Calculated properties

## Sn6O (P-31m)
PBEsol results
remark: without LO-TO splitting
top optical phonon: 126 cm⁻¹

## SnGeTe2 (Cm)
PBE results
volume: 31.5 Å³ per atom

## Nb2TiVO8 (Pmmm), (001) in-plane biaxial strain of +3%, no out-of-plane cell relaxation
PBEsol results
density of states within about 0.4 eV of the Fermi level: 0.533 states/eV per atom
spin polarisation near the Fermi level: 50.10 %
largest spin moment on one atom: 1.518 μB
energy relative to the unstrained cell: 31.70 meV/atom
mean in-plane stress, positive in tension: 14.69 GPa

## MoNiP2 (P-3m1)
revPBE results
density of states within about 0.2 eV of the Fermi level: 0.268 states/eV per atom

## Ni3Au3Sn2 (R-3m), under biaxial strain of +2% in the (10-10) plane
r2SCAN results
volume: 16.4 Å³ per atom

## SnGeO4 (Cmmm)
revPBE results
calculated band gap: 0.00 eV

## TiSi3O8 (Cmmm)
PBEsol results
density: 4.243 g/cm³
mean distance to the nearest neighbour: 1.794 Å
lattice constant a: 6.026 Å
lattice constant b: 6.122 Å
lattice constant c: 5.519 Å
mean distance from the Ti site to its 6 nearest neighbours: 1.920 Å

## NaMg4Sc (F-43m)
PBEsol results
bulk modulus: 34 GPa